Calculations on InSn (space group P4/mmm) (1 + 1 superlattice) with WC yield a mean density of states in a window of roughly ±0.4 eV centred on E_F of 0.493 states/eV per atom.
Calculations on RbBrCl2 (space group R-3m) with r2SCAN yield a CBM effective mass of 1.15 mₑ.